DFT results

SG4 predicts that Ir2TaTi (Pm) has a calculated band-gap energy of 0.00 eV.
LDA gives Sc2Ag2C (R-3m) a calculated band-gap energy of 0.00 eV.
HISS predicts that SnGaSe3 (P-31m) has a calculated band-gap energy of 0.77 eV.
GW (G₀W₀@PBEsol) gives rock-salt ScSe (+2% biaxial strain in the (001) plane) a calculated band-gap energy of 0.00 eV.
PBEsol+DMFT gives CuBa2O4 (I4/mmm) a calculated band-gap energy of 0.00 eV.
rVV10 predicts that GaSeBr (P2_1/m) has a calculated band-gap energy of 1.31 eV.
GW (G₀W₀@HSE06) gives PtHgS2 (P3m1) a calculated band-gap energy of 1.45 eV.
LC-ωPBE gives InGa4As5 (Imm2) a calculated band-gap energy of 5.25 eV. Measurements on Ga0.8In0.2As (alloy, F-43m) find a band gap of 1.13 eV (film, 300 K, direct; epitaxial single crystal on (100) GaAs, n = 1e17-1e18 cm-3, electroreflectance).